| Formula | Space group | Case | Functional | Remark | Surface energy per unit area [J/m^2] |
|---|---|---|---|---|---|
| CdZnS2 | Pmn21 | (100) surface, 5.9 Å film | hybrid DFT (HSE06) | - | 0.39 |
| CaLa2Pt2PdSn3 | Amm2 | (010) surface, 13.1 Å film | HISS | doubtful: it includes the strain energy of another functional's geometry | 1.16 |
| SrRh2Sn2 (100) surface | P4/nmm | 9.0 Å film | r2SCAN+SOC | doubtful: it includes the strain energy of another functional's geometry | 1.02 |
| La4SbSe2S (110) surface | Imma | 12.2 Å film | HISS | doubtful: it includes the strain energy of another functional's geometry | 0.52 |
| Pt2GaSi (001) surface | P2_1/m | 12.5 Å film | WC | doubtful: it includes the strain energy of another functional's geometry | 1.57 |
| IrInO4 (001) surface | P2/c | 7.9 Å film | SCAN+rVV10 | doubtful: it includes the strain energy of another functional's geometry | 1.58 |
| Al2PAs (11-20) surface | R-3m | 9.0 Å film | r2SCAN+D4 | - | 0.92 |
| La4InGa3 | R-3m | (11-20) surface, 5.3 Å film | DFT (r2SCAN) | doubtful: the cells may differ in a second way, such as a distortion that only some of them made, so their differences needn't come from the stated change | 0.84 |
| PbVO3Cl (001) surface | Pnma | 3.6 Å film | DFT (PBEsol) | - | 0.25 |
| Y2C (001) surface | Fd-3m | 7.7 Å film | r2SCAN+SOC | - | 0.92 |
| PdAu2 (11-20) surface | R-3m | 7.1 Å film | DFT (r2SCAN) | - | 1.32 |
| beta-TaNO (110) surface | - | 3.5 Å film | DFT (r2SCAN) | - | 1.48 |
| alpha-PbCl2 (001) surface | - | 5.0 Å film | hybrid DFT (HSE06) | - | 0.21 |
| MoNi8 (100) surface | I4/mmm | 3.7 Å film | PBEsol+SOC | - | 2.71 |
| Mo3CoNi2Si3 (100) surface | Imm2 | 5.5 Å film | HSE12 | doubtful: it includes the strain energy of another functional's geometry | 2.11 |
| NiAu4Ag (110) surface | P4/mmm | 8.1 Å film | DFT (PBEsol) | - | 1.36 |
| Tl2HSBr (100) surface | P2_1/m | 6.0 Å film | r2SCAN+rVV10+SOC | doubtful: it includes the strain energy of another functional's geometry | 0.19 |
| CuAl2AsSe2 (100) surface | I-4m2 | 7.9 Å film | vdW-DF2 | doubtful: it includes the strain energy of another functional's geometry | 0.57 |
| HfSnS3Se (110) surface | Imm2 | 15.6 Å film | r2SCAN+SOC | doubtful: it includes the strain energy of another functional's geometry | 0.40 |
| ErNi2Ge2 (100) surface | I4/mmm | 4.0 Å film | DFT (PBEsol) | - | 1.44 |
| Ta5W (110) surface | P4/mmm | 9.2 Å film | hybrid DFT (HSE06) | doubtful: it includes the strain energy of another functional's geometry | 2.70 |
| Pb2Sn2S3Te (100) surface | P-1 | 13.8 Å film | hybrid DFT (HSE06) | doubtful: it includes the strain energy of another functional's geometry | 0.18 |
| alpha-Li2IrO3 (010) surface | C2/m | 8.4 Å film | DFT (r2SCAN) | - | 2.57 |
| Sr2CN2F2 (11-20) surface | P-3m1 | 8.0 Å film | GAM | doubtful: it includes the strain energy of another functional's geometry | 0.56 |
| Co3Ni2 (10-11) surface | R-3m | 4.2 Å film | DFT (PBEsol) | - | 2.84 |
| Sc4AsTe3 (100) surface | I4/mmm | 14.2 Å film | DFT (PBEsol) | - | 0.44 |
| MgPd5Ag4 (110) surface | P4/mmm | 4.5 Å film | EAM (force field) | - | 0.97 |
| UPt3 (0001) surface | P6_3/mmc | 9.9 Å film | DFT (PBEsol) | - | 1.50 |
| Mg3Bi2 | R-3c | (0001) surface, 17.2 Å film | WC | doubtful: it includes the strain energy of another functional's geometry | 0.40 |
| WMo10 | C2/m | (100) surface, 14.3 Å film | SOGGA | doubtful: it includes the strain energy of another functional's geometry | 3.54 |
| Rb2MgCl2Br2 | I4/mmm | (100) surface, 12.5 Å film | PBEsol+D3(BJ) | doubtful: it includes the strain energy of another functional's geometry | 0.43 |
| In2GaAlTe4 (100) surface | I-42m | 4.1 Å film | DFT (PBEsol) | - | 0.26 |